DFT results

| formula | space group | case | functional | 50% quantile of the κ_L-weighted phonon frequency distribution for a 100 nm grain size [1/cm] | 90% quantile of the κ_L-weighted phonon frequency distribution for a 100 nm grain size [1/cm] |
|---|---|---|---|---|---|
| Ga₂AlCrO₆ | No. 146 | at T = 600 K | r2SCAN+U | 113 | 295 |
| Sr₂FeAlO₆ | No. 123 | at T = 600 K | r2SCAN+U | 117 | 397 |
| ThPo₂Br₂ | No. 12 | at T = 300 K | r2SCAN+rVV10 | 26 | 68 |
| BaGe(BO₃)₂ | No. 148 | at T = 600 K | r²SCAN | 79 | 315 |